Simulation summary

| crystal | system | functional | remark | net growth per cycle of niobium at a deposition temperature of 100 °C [atoms/nm²] | net growth per cycle of silicon at a deposition temperature of 100 °C [atoms/nm²] | net growth per cycle of niobium at a deposition temperature of 200 °C [atoms/nm²] | net growth per cycle of silicon at a deposition temperature of 200 °C [atoms/nm²] | net growth per cycle of niobium at a deposition temperature of 300 °C [atoms/nm²] | net growth per cycle of silicon at a deposition temperature of 300 °C [atoms/nm²] |
|---|---|---|---|---|---|---|---|---|---|
| thermal ALD of NbSi2 on Si-terminated NbSi2(10-12) from NbCp(CO)4, then Si3H8 | doses: 10 Pa for 2 s then 100 Pa for 10 s, with 5 s purges | a mean-field microkinetic model on rev-vdW-DF2 (worse than guessing on published processes) | this model missed its lab check; the model has no sink for the precursor's carbon, so any that stays limits growth; saturation is unsure, as dense layers rebuild the surface; no growth of NbSi2, with solid SiC favoured; that may be false, as this functional puts deposition too far uphill | 0.00 | 0.00 | 0.00 | 0.00 | 0.00 | 0.00 |